HISS+SOC run on rhombohedral Mg4SnSe2Te3 (R3m), ε_biax = -1% in the (0001) plane finished: calculated smallest direct gap = 1.799 eV, energy difference ΔE with respect to the unstrained lattice = 1.647 meV per atom, average in-plane stress (tensile positive) = -1.071 GPa
r2SCAN run on orthorhombic Pb2MgSSe2 (Imm2), under uniaxial strain of -0.75% in the [100] direction finished: unit-cell edge length a = 4.061 Å, lattice parameter b = 5.961 Å, c = 12.65 Å, density = 6.816 g/cm³, mean NN distance = 2.827 Å, shortest S–X distance (X in the first shell) = 2.642 Å
HISS+SOC run on CsK4CuO2S (P4/mmm) finished: calculated energy band gap = 3.21 eV
DD-r2SCANH run on cubic PbZn3S4 (P-43m) finished: calculated energy band gap = 1.90 eV